Computed values

When CsTlUBr6 [P-31c] is calculated with r²SCAN+U, the E_form is -1.61 eV per atom.

We ran DFT (r2SCAN) on FeNi14Ge [Amm2] and found that its E_form is -0.03 eV per atom.

We ran r²SCAN+rVV10 on YbAg3Cl6 [P-1] and found that its E_form is -1.36 eV per atom.

When Au6GaBi [P4/mmm] is calculated with DFT (r2SCAN), the E_form is -0.02 eV per atom.

We ran DFT (r2SCAN) on ordered Cs0.5Rb0.5Au [Amm2] and found that its E_form is -0.34 eV per atom.

We ran r²SCAN+U on bismuth nickelate (BiNiO3) [R-3] and found that its E_form is -1.07 eV per atom.

We ran r²SCAN+U on KCoAsO4 [R-3] and found that its E_form is -1.70 eV per atom.

We ran DFT (r2SCAN) on BaFeCoAs2 [I-4m2] and found that its E_form is -0.64 eV per atom.

When Y2ThUAs4 [P2/m] is calculated with r²SCAN+rVV10, the E_form is -1.61 eV per atom.

We ran r²SCAN+rVV10 on Ba2NpTiS6 [Fm-3m] and found that its E_form is -2.00 eV per atom.

When Y4C2BiSb [P-6m2] is calculated with DFT (r2SCAN), the E_form is -0.77 eV per atom.

When Au3GeSb [C2/m] is calculated with DFT (r2SCAN), the E_form is 0.06 eV per atom.

We ran DFT (r2SCAN) on NbAl [P21/m] and found that its E_form is -0.34 eV per atom.

We ran DFT (r2SCAN) on Sr2AgO2Cl [R-3m] and found that its E_form is -2.29 eV per atom.

When CsTmS2 [R-3m] is calculated with r²SCAN+rVV10, the E_form is -2.18 eV per atom.

When Pb5MgTi2Nb2O15 [Cm] is calculated with DFT (r2SCAN), the E_form is -2.40 eV per atom.

We ran DFT (r2SCAN) on Mg2Zn2As3 [C2/m] and found that its E_form is -0.45 eV per atom.

When C17H17N3O2S [P2_1] is calculated with r²SCAN+rVV10, the E_form is -0.04 eV per atom.

We ran DFT (r2SCAN) on Mg3Au4Zn2 [C2/m] and found that its E_form is -0.41 eV per atom.

We ran DFT (r2SCAN) on Y5Ru2Ga [I4/mcm] and found that its E_form is -0.41 eV per atom.

When Y6Ga2Al [P-62m] is calculated with DFT (r2SCAN), the E_form is -0.44 eV per atom.

When La2Pt3CuZn4 [P-4m2] is calculated with DFT (r2SCAN), the E_form is -0.74 eV per atom.

We ran r²SCAN+rVV10 on Rb3NaU2Te6 [C2/m] and found that its E_form is -1.21 eV per atom.

When Zr3Ta4 [I4/mmm] is calculated with DFT (r2SCAN), the E_form is 0.10 eV per atom.